First-principles data

ordered In0.75Al0.25As [P3m1], neutral antisite indium on the aluminum sublattice, 32-atom cell, from the pure elements by LDA (remark: doubtful: it includes the strain energy of another functional's geometry) -> formation energy 0.30 eV